First-principles data

Compound  Symmetry  System  Method  Result
Ga2Al5P4Sb3  R3m  Sn replacing Al (SnAl) (site 1 of 5), 20% Sn doping  r²SCAN  lattice constant a 4.182 Å; lattice constant c 69.66 Å; mean distance from the doped site to its 4 nearest neighbours 2.528 Å; change in volume per atom 4.606 %
CdGa2SnAs4  I-42m  Sc replacing Sn (ScSn), 1 in every 5 substituted  r²SCAN  lattice constant a 5.838 Å; lattice constant c 11.90 Å; mean distance from the doped site to its 4 nearest neighbours 2.608 Å; change in volume per atom -0.185 %
SrAg2GaSn  Imm2  -  r²SCAN  lattice constant a 4.411 Å; lattice constant b 4.587 Å; lattice constant c 11.63 Å
A15 Mo3Sn  Pm-3n  Si replacing Sn (SiSn), 1 in every 8 substituted  r²SCAN  lattice constant a 5.069 Å; mean distance from the doped site to its 12 nearest neighbours 2.756 Å; change in volume per atom -1.412 %
Ca5Zn2Al  Fmmm  -  r²SCAN  lattice constant a 11.11 Å; lattice constant b 11.12 Å; lattice constant c 15.45 Å
AgGaSnS4  I-4  Bi substituting for Sn, 1 in 5  r²SCAN  lattice constant a 5.791 Å; lattice constant c 10.28 Å; mean distance from the doped site to its 4 nearest neighbours 2.613 Å; change in volume per atom 1.462 %
hcp aluminum  P63/mmc  -  r²SCAN  lattice constant a 2.821 Å; lattice constant c 4.645 Å
ordered In0.875Al0.125As0.375Sb0.625  P3m1  B replacing Al (BAl), 1 in every 4 substituted  r²SCAN  lattice constant a 4.460 Å; lattice constant c 29.39 Å; mean distance from the doped site to its 4 nearest neighbours 2.326 Å; change in volume per atom -0.888 %
InGa2P3  P2  -  r²SCAN  lattice constant a 5.599 Å; lattice constant b 5.617 Å; lattice constant c 8.843 Å
TiAuGa2  P4/mmm  -  r²SCAN  lattice constant a 4.070 Å; lattice constant c 3.839 Å; density 10.04 g/cm³; mean distance to the nearest neighbour 2.797 Å; mean distance from Ga to its 12 nearest neighbours 2.824 Å
Ta6Cr5Mn  Immm  -  r²SCAN  lattice constant a 4.353 Å; lattice constant b 6.147 Å; lattice constant c 13.03 Å; density 13.34 g/cm³; mean distance to the nearest neighbour 2.655 Å; shortest distance between two atoms 2.652 Å
CdSe (cadmium selenide)  Fm-3m  Fe replacing Cd (FeCd), 1 in every 16 substituted  GGA-PBEsol  lattice constant a 5.617 Å; mean distance from the doped site to its 6 nearest neighbours 2.639 Å; change in volume per atom -1.256 %